compound	space group	method	holes' deformation potential [eV]
Na$_{2}$PtC$_{2}$	P-3m1, No. 164	strained cells' levels (r²SCAN, without spin-orbit coupling)	3.2